DD-PBE0 on r2SCAN geometries predicts that an Ni atom dissolved interstitially in amorphous Y2O3 (ground-state site in each structural model, averaged over models) (remark: not checked against measurements; a learned potential made the glass; charge or spin leaves the guest in some cells; an electronic state is unsure) has a transition level above valence band (0/-1) of 4.98 eV.
DD-r2SCAN gives the H(i)-In(Zn) complex in wurtzite zinc oxide in P6_3mc (spin magnetic moments of 1 and 0 μB in charge states +1 and 0, respectively, metastable in charge state 0) (remark: one charge is never the lowest (negative U); the pair isn't bound at some charges) a transition level above valence band (+1/0) of 2.84 eV and a transition level below conduction band (+1/0) of 0.51 eV.
DFT-HSE06 gives Sc(Zr) in tetragonal zirconia (remark: less sure for a partly filled d or f shell; the host's gap may be too narrow; not checked against measurements) a transition level above valence band (+1/-1) of 1.52 eV.
DD-RSH-CAM gives O(S) in ordered GeSe0.25S0.75 in P-1 (ordered alloy, Wyckoff position 2i, coordinated by 3 Ge at an average distance of 2.43 Å) (remark: a charge may not be stable) a transition level above valence band (0/-2) of 1.48 eV and a transition level below conduction band (0/-2) of 0.09 eV.